When cubic Sc4C3 (scandium carbide) in I-43d, #220 (-2.4% equibiaxial strain in (110)) is calculated with WC, the calculated minimum direct band gap is 0.191 eV.